According to PET-OMat-S (machine-learned potential), ZrTiCo2Ni12 in I4/mmm has a compression modulus of 185 GPa. According to r2SCAN meta-GGA, Tl2PdHgCl6 in #12 (remark: doubtful) has a CBM effective mass of 1.72 m_e. According to HISS, the (010) surface of La2WMoC3 in Cm (8.5 Å film) has a calculated bandgap energy of 0.0 eV. At the GW (G0W0 from PBE) level, SrSnS2(010) surface in #8 (8.8 Å thick layer) shows a calculated minimum direct energy gap of 1.913 eV. According to HLE17, the (100) surface of Na2TlPO4 in I-42m (14.1 Å film) has an electron affinity of 3.6 eV. At the r2SCAN+SOC level, a neutral nitrogen interstitial (N_i) in La2Zn4InGa3 in #115 (30-atom host supercell) shows a D(E) averaged from about 0.4 eV below to about 0.4 eV above E_F of 0.293 states/eV per atom. According to HSE06 hybrid DFT, the (101) surface of LaTeSe2O in P4/nmm (7.9 Å film) has a calculated bandgap energy of 0.5 eV. At the r2SCAN meta-GGA level, Na2LiRhH6 in #225 shows a CBM effective mass of 0.71 m_e. At the DFT (PBEsol) level, a (0001) film of RuIr2Co2 (film thickness ~10 Å, plane indexed on the ordered lattice, Ag replacing the outermost Ir atoms) (remark: doubtful) shows a total magnetic moment per atom of 0.5 Bohr magnetons per atom. According to DFT (PBEsol), CoNi4(10-11) surface in #166 (6.3 Å thick layer) has a surface energy σ of 2.8 J/m2. At the DFT (PBEsol) level, PtSeTe in #11 shows an a of 5.013 Å, a cell parameter along the b axis of 3.915 Å, a c lattice constant of 6.755 Å, a density of 10.06 g/cm³, a mean nearest-neighbour distance of 2.578 Å and a lattice angle β of the conventional cell of 90.69 degrees. At the HSE06 hybrid DFT level, Cl substituting for O in a sheet of NiO2 (1 in 24) (remark: doubtful: differences from other cells or methods may come from unequal k-meshes, smearings or other settings) shows a calculated widest gap in the density of states around E_F of 1.428 eV, a calculated energy of the lowest unoccupied state relative to the highest occupied state of 1.428 eV and a highest spin magnetic moment among all atomic sites of 0.807 μB. At the DFT (PBEsol) level, the (100) surface of Pd2AuIn2 in P4/mbm (11.1 Å film) shows a surface energy σ of 1.4 J/m2. At the r2SCAN+D3(BJ) level, a sheet of TiSe2 in #194 (1 layer thick) shows a mean nearest-neighbour distance of 2.550 Å, an out-of-plane distance between the outermost atoms of 3.053 Å and an a of 3.539 Å. According to M06-SX, Ag3PTe2S2 in Pc has a calculated bandgap energy of 1.8 eV. According to PET-OMat-S (machine-learned potential), TaNiP in #62 has an E_f of -0.8 eV/atom. According to HSE06 hybrid DFT, Nb5Mo4Al(110) surface in #123 (4.6 Å thick layer) has a D(E) averaged from about 0.2 eV below to about 0.2 eV above E_F of 0.854 states/eV per atom. At the DFT-LDA level, a platinum atom occupying a lithium lattice site (PtLi) in Li2MnBr4 in #65 (1 in every 8 substituted) (remark: doubtful: it includes the strain energy of another functional's geometry) shows a substitutional energy of 5.7 eV. At the r2SCAN meta-GGA level, an iron atom occupying a germanium lattice site (FeGe) in Zr4Co7Ge6 in #229 (1 in every 12 substituted) shows an a of 7.873 Å, an average distance from the impurity site to the 5 nearest atoms of 2.430 Å and a change in average atomic volume of 1.813 %. At the TM level, a (100) film of Mg2TaN3 (about 10 Å thick ({11-20} on the underlying hexagonal axes), with Zn for the outermost Mg) shows an E_vac − E_VBM of 5.9 eV. According to DFT (PBEsol), a zinc atom occupying a gallium lattice site (ZnGa) (site 1 of 3) in Ga3AlP2Sb2 in #160 (1 in every 12 substituted) has a substitutional energy of 0.1 eV. According to HSE06 hybrid DFT, Sr3Fe2PbO9 in #164 has a calculated bandgap energy of 0.0 eV. At the r2SCAN+SOC level, Ti2Nb2CN3 in #12 shows a D(E) averaged from about 0.4 eV below to about 0.4 eV above E_F of 0.332 states/eV per atom. According to MACE-MPA-0 (machine-learned potential), TiMo2 in #139 has an elastic stiffness coefficient c44 of 48.38 GPa, a ν_H of 0.346, an isotropic aggregate V_P of 6.250 km s⁻¹, a polycrystalline shear wave velocity of 3.030 km s⁻¹ and a Debye temperature (elastic) of 403.3 K. According to MACE-MPA-0 (machine-learned potential), a vanadium atom occupying a hafnium lattice site in Hf2Co6B in #123 (1 in every 8 substituted) has a substitutional energy of 1.2 eV. At the vdW-DF3-opt1 level, a (10-11) film of Ta2W3Mo2 (film thickness ~11 Å, plane indexed on the ordered lattice, Nb replacing the outermost Ta atoms) shows a work function of 4.0 eV. At the r2SCAN+D4+SOC level, CuGa2Te4(101) surface in #121 (5.2 Å thick layer) shows a work function of 5.4 eV. At the DFT-LDA level, a neutral N interstitial in TiTaAl4 in I-4m2 (24-atom cell) shows a D(E) averaged from about 0.4 eV below to about 0.4 eV above E_F of 0.523 states/eV per atom. According to r2SCAN meta-GGA, β-BiFeO3(100) surface (5.5 Å thick layer) (remark: not the ground state) has a surface energy σ of 0.6 J/m2. According to DFT (PBEsol), ScTi2Ir9 in P4/mmm has a compression modulus of 306 GPa. According to r2SCAN meta-GGA, Cu2ZnAlTe4 in #42 has an a of 8.406 Å, a cell parameter along the b axis of 8.426 Å, a c lattice constant of 12.23 Å, a density of 5.598 g/cm³, a mean nearest-neighbour distance of 2.582 Å and a mean interatomic distance between zinc and its 4 nearest neighbouring atoms of 2.639 Å. According to r2SCAN meta-GGA, a neutral arsenic monovacancy (VAs) (site 1 of 4) in Ga3PAs2 in #156 (36-atom host supercell) (remark: doubtful) has a net spin magnetic moment per cell of 1 μB and a highest spin magnetic moment among all atomic sites of 0.124 μB.